## Ir₆TaZr (P4/mmm, No. 123), neutral Zr(Ta), 32-atom cell, μi = μi(pure element)
PET-OMAD-S (machine-learned potential) results
defect formation enthalpy ΔHf: -0.14 eV

## Se₂Te₅Zn₇ (Cm, No. 8), Br(Te) (site 5 of 5), substitution level 1/15
r2SCAN meta-GGA results
lattice constant a: 7.367 Å
b-axis length: 4.241 Å
c-axis length: 24.37 Å
average distance from the dopant site to its 4 nearest neighbors: 2.730 Å
volume change per atom: 0.642 %

## Ag₄Ba₂InSn₃ (P4̄m2, No. 115), neutral V(Ag) (site 2 of 3), 30-atom cell, μi = μi(pure element)
HSE06 hybrid DFT results
remark: doubtful: it includes the strain energy of another functional's geometry
defect formation enthalpy ΔHf: 1.04 eV

## S₈SnTaW₂, neutral V(S) (next to 2 Sn and 1 W) in a sheet, 36-atom cell, μi = μi(pure element)
optPBE-vdW results
remark: doubtful: it includes the strain energy of another functional's geometry
defect formation enthalpy ΔHf: 0.91 eV

## I₆Rb₂Re (Fm3̄m, No. 225)
r2SCAN meta-GGA results
remark: not the ground state; doubtful
directionally averaged hole effective mass (harmonic mean): 0.864 m0

## Al₂AsIn₂P₃ (P3m1, No. 156), Si(Al) (next to 1 As and 3 P), substitution level 1/8
r2SCAN meta-GGA results
remark: doubtful: the moment doesn't fit the electron count, so bands are partly filled on this k-mesh
total magnetization of the cell: 0.556 Bohr magnetons
largest atomic spin magnetic moment: 0.115 Bohr magnetons

## Pt4Zn3Ga (Fmmm)
HSE06 hybrid DFT results
near-Fermi-level density of states (DOS, window half-width ≈ 0.4 eV): 0.172 states/eV per atom

## Nb5Ge3 (P63/mcm)
r2SCAN meta-GGA results
lattice constant a: 7.673 Å
c-axis length: 5.311 Å
measured: a = 7.72 Å (hexagonal, impurity phase in deposited Nb3Ge, X-ray diffraction)